Calculated properties

- MgPd2Sb [Fm-3m], Sn substituting for Sb, 1 in 8: r2SCAN DOS within ~0.4 eV of EF 0.311 states/eV per atom
- Co1 Ge4 Ni6 [P3m1]: HISS DOS within ~0.4 eV of EF 0.334 states/eV per atom